HSE06@PBE predicts that ordered InSe0.75S0.25 (space group P3m1) has a theoretical bandgap energy of 1.1 eV.